First-principles data

Formula; Symmetry; System; Method; Remark; Result
aqueous cleavage of the Si-As bond of SiH2(OH)-AsH2 (a cluster model of arsenic-doped silicon) by OH⁻ with N(CH3)4⁺; -; 3 additional explicit water molecules, 1 M preassociated etchant, associative pathway; ωB97M-V/SMD//B3LYP-D4; this method missed its lab check; "gas-phase electronic contribution to ΔG‡ at 25 °C 11.9 kJ mol⁻¹; ΔΔG‡_solv (continuum model, 25 °C) 41.8 kJ mol⁻¹; contribution of the zero-point energy change to the free energy of activation at 25 °C -5.2 kJ mol⁻¹; thermal enthalpy contribution to ΔG‡ at 25 °C -6.3 kJ mol⁻¹; −TΔS‡ at 25 °C 17.6 kJ mol⁻¹"
adsorbate-free Al(111) surface; -; ordered monolayer of the thiol C18H38S (R-SH → RS* + ½ H2, R = octadecyl), surface density 3.63 molecules per nm², 1 in each cell; rev-vdW-DF2; "this kind of calculation missed its lab check; such changes were mostly too negative; a thicker slab binds a little more weakly"; ΔWF upon coating -0.87 eV
amorphous indium gallium oxide with an atomic In:Ga ratio of 1:5; -; "Ga atom (bonded to 5 O; to 4 O without the defect; 2.35 Å from the defect) at an O vacancy (charge +2; the missing O was bonded to 3 Ga; nearest metals Ga at 1.6 Å, Ga at 2.4 Å, Ga at 3.1 Å, In at 3.3 Å and Ga at 3.6 Å)"; r2SCAN; "such values missed their lab check; a learned potential made the glass; includes a lasting rearrangement of the glass"; "⁷¹Ga quadrupole coupling constant (C_Q) -20.7 MHz; EFG tensor asymmetry 0.63"
amorphous Ga-Zn oxide (Ga:Zn = 1:2); -; "O atom (bonded to 2 Ga and 2 Zn; 3.29 Å from the defect) at an O vacancy holding one H (charge +1; as H on metal; the missing O was bonded to 2 Ga and 1 Zn; nearest metals Zn at 1.9 Å, Ga at 2.0 Å, Ga at 2.4 Å, Zn at 3.2 Å and Ga at 3.3 Å)"; r2SCAN; "not checked against measurements; a learned potential made the glass; without the cell's charged background, about 0.2 eV higher per unit of positive charge; with the core hole its sign may differ"; "initial-state ΔBE(O 1s) vs. the O mean in the defect-free film 0.77 eV; initial-state O 1s core-level shift (CLS) from the same atom's binding energy in the pristine structure -0.04 eV"
amorphous indium gallium oxide with an atomic In:Ga ratio of 1:1; -; "O atom (bonded to 2 In and 1 Ga; 3.40 Å from the defect) at interstitial H (charge -1; as H on metal; nearest metals In at 1.8 Å, In at 2.2 Å, In at 2.5 Å, Ga at 3.0 Å and Ga at 3.2 Å)"; HSE06 on r²SCAN geometries; "such values missed their lab check; a learned potential made the glass; usually not the lowest form at this charge"; ¹⁷O quadrupole coupling constant (C_Q) 5.47 MHz
monoclinic ZnGaInO4; P2/m; nearest-neighbor v_O–v_O pair, Ga and Zn ordered in rows, charge +1, spin 1/2, on the O site with 3 In and 1 Zn at a mean 2.12 Å and the O site with 3 In and 1 Zn at a mean 2.12 Å, about C2h symmetry, nucleus: In with 5 O at 2.12 to 2.20 Å, with the most spin, mean of 2 alike; PBEsol on HSE06 geometries; "this charge is never the stable one; the isotropic part lacks core polarization"; "¹¹⁵In isotropic hyperfine constant 963 MHz; b(¹¹⁵In) (A∥ = a + 2b) 20.9 MHz"
orthorhombic TiSi2; Cmcm; vacancy-mediated migration of Ni, replacing titanium, paired with a titanium vacancy, with a < c < b; optB86b-vdW on r²SCAN geometries; the same calculation in r2SCAN missed its lab check; extrinsic diffusion activation energy (fixed vacancy concentration) 3.54 eV
fcc-Cu(111)/B/fcc-Cu(111) with an interfacial B areal density of 12 nm⁻²; -; sequence from the lowest layer up, close-packed rows parallel, top and bottom leads aligned; r2SCAN; "an idealized interface; a lower structure may exist"; Bader charge per area on the B (positive = electron loss) -2.7 e/nm²
alpha-GaN; -; nearest-neighbor In_Ga–B_Ga pair, energetically preferred configuration in each charge state; DD-r²SCAN; not checked against measurements; "lowest eigenvalue of the elastic dipole tensor in charge state 0 (positive for lattice expansion) -8.5 eV; P2 (q = 0), elastic dipole tensor eigenvalue with P1 ≤ P2 ≤ P3 (positive for expansion) -7.9 eV; highest principal component of the elastic dipole tensor, P_max (charge state 0, positive for expansion of the host) -6.6 eV"
monoclinic HfO2; -; nearest-neighbor v_O–Sc_Hf pair, at the O site with 4 Hf neighbors (average distance 2.20 Å), spin moment 0 μB in the -1 charge state and 1 μB in the -2 charge state; r2SCAN; "the pair isn't bound at some charges; one charge would lose its carrier to a band"; "generalised configuration coordinate offset ΔQ between the -1 and -2 charge states 1.99 amu^½ Å; max. atomic displacement, -1/-2 0.08 Å"
a-InGaZnO (In:Ga:Zn = 2:3:1); -; "Ga atom (with a share of the trapped electrons; neighbours O at 1.86, 1.90 and 1.93 Å; nearest metal In at 2.69 Å; 4.2 Å from the defect) at an O vacancy holding one H (charge -1; as H on metal; the missing O was bonded to 1 In, 1 Ga and 2 Zn; nearest metals Zn at 1.8 Å, Zn at 1.9 Å, Ga at 2.1 Å, In at 2.4 Å and In at 3.4 Å)"; HSE06 on r²SCAN geometries; "such values missed their lab check; a learned potential made the glass; metals trap two of the electrons, and in HSE06 such forms are almost never as stable as charge +1"; "⁷¹Ga quadrupole coupling constant (C_Q) -14.7 MHz; EFG tensor asymmetry 0.53"
H-covered Ge(100)-p(2×1) with all dimers doubly occupied (one H per dimer Ge); -; "Ga atom (in C2H6Ga; bonded to 2 C, and to Ge of the surface) of reacted GaMe3 (split into C2H6Ga (on Ge) and CH3 (on Ge)), surface concentration Γ = 0.78 nm⁻²"; r²SCAN+rVV10; other products may be lower; "bond length d(Ga-C) 1.96 Å; Ga–Ge(surf) bond length 2.44 Å; height relative to the topmost heavy atom of the surface before adsorption 2.5 Å"